First-principles data

Q: What does DFT-PBEsol give for Ta8Sn [I4/mmm]?
A: The density of electronic states g(E) within roughly 0.2 eV on either side of the Fermi level is 1.025 states/eV per atom.

Q: What does DFT-r2SCAN give for V3B4 [Immm] (+1.5% shear strain between [001] and [010])?
A: The density of electronic states g(E) within roughly 0.2 eV on either side of the Fermi level is 0.386 states/eV per atom, the energy relative to the unstrained structure is 1.415 meV per atom and the shear stress τ is 3.569 GPa.

Q: What does DFT-HSE06 give for monoclinic SnAu₃Ag [C2/c]?
A: The density of electronic states g(E) within roughly 0.2 eV on either side of the Fermi level is 0.240 states/eV per atom.

Task: estimate the DFT-r2SCAN result for orthorhombic ordered In₀.₇₅Ga₀.₂₅Te [Pmmm] (-0.8% axial strain in the [010] direction).
Answer: density of electronic states g(E) within roughly 0.2 eV on either side of the Fermi level 0.419 states/eV per atom, energy relative to the unstrained structure 0.292 meV per atom and stress along the uniaxial loading direction (positive for tension) -0.574 GPa

Q: What does DFT-PBEsol give for tetragonal Pt₈Ti [I4/mmm]?
A: The density of electronic states g(E) within roughly 0.2 eV on either side of the Fermi level is 0.905 states/eV per atom.

Task: estimate the PBEsol+SOC result for tetragonal Zn₂SmGe₂ [I4/mmm].
Answer: density of electronic states g(E) within roughly 0.2 eV on either side of the Fermi level 1.934 states/eV per atom, maximum local spin moment 5.434 μB and largest orbital moment magnitude on any atom 1.689 μB

Task: estimate the DFT-HSE06 result for Ga2B2N3As [P3m1].
Answer: density of electronic states g(E) within roughly 0.2 eV on either side of the Fermi level 0.182 states/eV per atom

Q: What does DFT-HSE06 give for tetragonal FeRuSrP₂ [I4̄m2]?
A: The density of electronic states g(E) within roughly 0.2 eV on either side of the Fermi level is 0.268 states/eV per atom.